Calculations on a surface Rh atom (bonded to 9 Rh, and to Si of the adsorbate; 0.1 Å above the adsorbate-free surface's top heavy atom) beside intact adsorbed SiH2 on bare Rh(111) (coverage 1.01 per nm²) with r2SCAN ΔSCF on r2SCAN+rVV10 geometries (remark: its lab check passed, but had no case like this; partly dissociated, with a bond stretched by over 18%; at best metastable, as a reacted form is lower) yield a Rh 3d5/2 core-level binding energy (CLBE, Fermi-level reference, aligned to one measured peak) of 306.99 eV, a Rh 3d5/2 chemical shift referenced to the substrate's own Rh 3d5/2 line of -0.23 eV, a ΔBE_initial(Rh 3d5/2) vs. substrate peak of -0.42 eV and a relaxation contribution to the Rh 3d5/2 chemical shift with respect to the substrate peak of 0.19 eV.